At the an optimally tuned hybrid (PBE-based, with a spin-orbit correction) level, α-GeSe (Pnma, orthorhombic) shows a calculated excess of the least direct gap over the band gap, by the optimally tuned hybrid of 0.00 eV. At the the study of a defect (r2SCAN+rVV10, against HSE06's band edges) level, the H interstitial in monoclinic Te4S5 (C2, monoclinic) shows a defect's formation energy in mid-gap, under the growth that favours it of 1.21 eV. At the r2SCAN+rVV10 level, tetragonal CsPd2Sb2 (I4/mmm, tetragonal) shows a volume of 29.3 Å³/atom. According to HSE06+D3, GeS2 (Ibam) has a formation energy of -0.36 eV/atom. When GeS2 (phase not stated) is measured, the formation enthalpy is -125.4 kJ/mol (298 K). According to DFT-r2SCAN, tetragonal BaLaZr3Os2SnS (P4/nmm, tetragonal) (remark: the magnetic order is undecided) has a largest atomic moment of 0.49 μB, a magnetisation of 0.05 T, a size of the spin polarisation at Fermi level of 7 % and a lead of parallel spins over the best other order of 0.0 meV per magnetic atom. At the DFT-r2SCAN level, a (10-11)-oriented surface of hexagonal Re2C (P63/mmc, hexagonal) shows a surface energy of 3.84 J/m2. At the the study of adsorption in HSE06+D4 (starting from r2SCAN+rVV10's structures) level, the (001) surface of TlAgCdTe2 (Pnma) shows an adsorption energy of S by HSE06+D4 of 0.50 eV. At the DFT-r2SCAN level, a (210)-oriented surface of cubic MgFeRh2 (Fm-3m, cubic) shows a work function of 4.06 eV. At the the study of adsorption in HSE06 (starting from r2SCAN+rVV10's structures) level, a (010)-oriented surface of orthorhombic ordered BeSn0.5Ge0.5P2 (P2221, orthorhombic) (slab: large) shows an adsorption energy of CO by HSE06 of -0.47 eV. At the r2SCAN+rVV10 level, Li5Ga2C12 (P-3m1) shows a density of 2.69 g/cm³, an energy above competing phases of 32 meV/atom, a cohesive energy of 5.70 eV/atom and a states at Fermi level of 0.18 per eV per atom. According to DFT-r2SCAN, tetragonal SrCu2O4 (I41/a, tetragonal) has a volume of 12.0 Å³/atom. At the DFT-r2SCAN level, tetragonal NiPtAl2 (P4/mmm, tetragonal) shows a density of 9.77 g/cm³, a cohesive energy of 5.21 eV/atom and a states at Fermi level of 0.357 per eV per atom. According to DFT-r2SCAN, Cs2GeSe3 (C2/m) has a bulk modulus of 13 GPa. According to DFT-r2SCAN, trigonal Cu2Ge3Te2I4 (P-3m1, trigonal) has a density of 5.57 g/cm³, an energy above competing phases of 73 meV/atom and a cohesive energy of 2.78 eV/atom. At the r2SCAN+rVV10 level, Hf12PdZn4Bi2 (Cmmm) shows a magnetic moment of 0.00 μB/atom. At the r2SCAN+U level, monoclinic Zn3RuW4O16 (P2/c, monoclinic) shows a bulk modulus of 175 GPa.